crystal  space group  system  theory  remark  result
Sn2Ir  Fm-3m  Al-for-Sn substitution (Al_Sn), 1-in-16 replacement  PBEsol  -  a-axis length 6.318 Å; mean dopant–neighbour distance over the 4 closest atoms 2.687 Å; lattice volume change on a per-atom basis -1.395 %
Al2AgNi  R3m  (11-20) face, 5.7 Å thick film  PBE  -  avg. NN distance r_NN 2.511 Å; film thickness (nucleus to nucleus) 4.338 Å; minimum interatomic distance 2.319 Å
ZnCd2Te3  P3m1  (11-20) face, 9.2 Å thick film  LDA  doubtful: it includes the strain energy of another functional's geometry  specific surface energy 0.4 J m-2
GePbSi2C3Sn  Pm  -  MACE-MPA-0 (machine-learned potential)  -  G_H 41.48 GPa; Hill-averaged Young's modulus 109.6 GPa; highest Gamma-point phonon wavenumber of the calculated cell 621.2 cm-1; energy of mixing ΔE_mix (reference states: GeSi3C3Sn and GePb3C3Sn, both in space group Pmm2) 66.58 meV/atom; Voigt-Reuss-Hill Poisson ratio ν_VRH 0.321; polycrystalline P-wave velocity 5.005 km/s
YF3  P-3m1  (10-10) surface, 10.2 Å film  PBE  -  conduction band minimum below the vacuum level 1.7 eV
FeSbO4  Cmmm  Cl-for-O substitution (Cl_O) (next to 1 Fe and 2 Sb), 1-in-16 replacement  r²SCAN+rVV10  doubtful  total spin magnetic moment of the cell 0.069 μ_B; largest local spin magnetic moment μ_spin 3.882 μ_B
ordered FeSn0.5Ge0.5  P-6m2  -  PET-OMat-S (machine-learned potential)  -  atomic volume 16 Å³/atom
AlGaO3  R32  neutral antisite Ga on the Al sublattice (Ga_Al), 40-site supercell, all Δμ = 0 relative to the elemental phases  r²SCAN  -  formation enthalpy 3.1 eV